Ir3Cr (space group Pm-3m) by AM05 (remark: without LO-TO splitting) -> highest optical phonon frequency at Γ 190 cm^-1